DFT results

Eu2FeH6 (europium iron hydride) [Fm-3m, cubic], under biaxial strain of +1% in the (001) plane
functional: N12
maximum atom-resolved spin moment: 6.663 Bohr magnetons
strain energy E_s: 0.844 meV/atom
mean in-plane stress (negative in compression): 1.348 GPa

MnPtF6 (manganese platinum fluoride) [R-3, rhombohedral], uniaxially strained by +2% along [11-20]
functional: HISS
maximum atom-resolved spin moment: 4.472 Bohr magnetons

LiFeBr4 (lithium iron bromide) [Cmmm, orthorhombic]
functional: WC
maximum atom-resolved spin moment: 3.506 Bohr magnetons

PtNi3O6 (platinum nickel oxide) [R3, rhombohedral], under biaxial strain of +3% in the (0001) plane
functional: r2SCAN
maximum atom-resolved spin moment: 1.614 Bohr magnetons
strain energy E_s: 18.76 meV/atom
mean in-plane stress (negative in compression): 10.18 GPa

CsNdSe2 (cesium neodymium selenide) [R-3m, rhombohedral]
functional: r2SCAN0
maximum atom-resolved spin moment: 3.028 Bohr magnetons

MnAuCuGeSe4 [I-4, tetragonal]
functional: HSE06
maximum atom-resolved spin moment: 4.568 Bohr magnetons

Rb2VCl3F [Immm]
functional: SCAN+rVV10
remark: not the ground state
maximum atom-resolved spin moment: 2.659 Bohr magnetons

HfVI6 (hafnium vanadium iodide) [C2/m, monoclinic], under biaxial strain of -0.75% in the (0001) plane
functional: HSEsol
maximum atom-resolved spin moment: 2.697 Bohr magnetons